formula & case & functional & remark & O K-edge absorption cross section at the 1st of 5 peaks [Mb] & cross section at the 2nd of 5 maxima in the O K-edge NEXAFS [Mb] & σ$_{peak}$ (O K-edge XAS, peak 3 of 5) [Mb] & O K-edge XAS peak cross-section (peak 4 of 5) [Mb] & O K-edge XAS peak cross-section (peak 5 of 5) [Mb] \\
\hline
a-InGaZnO$_{4}$ (cooling rate 270 K/ps) & O atom (neighbours Zn at 1.98 Å (which has 4 O), Zn at 1.99 Å (5 O), In at 2.04 Å (4 O), Zn at 2.18 Å (4 O); 3.21 Å from the defect) at an O vacancy (charge +2; the missing O was bonded to 2 In and 1 Ga; nearest metals Ga at 1.9 Å, In at 2.4 Å, In at 2.6 Å, Ga at 3.5 Å and Ga at 3.5 Å), 1 eV broadening, energy scale calibrated to ZnO's measured peak & LAK with a full core hole on r²SCAN geometries & not checked against measurements; a learned potential made the glass & 0.34 & 0.97 & 0.71 & 0.50 & 0.42 \\